RPA@PBEsol gives Ni₅Ru₃ (space group Amm2, orthorhombic) (remark: doubtful: it includes the strain energy of another functional's geometry) a mixing energy relative to Ru and Ni in the P63/mmc structure of 125.8 meV atom⁻¹.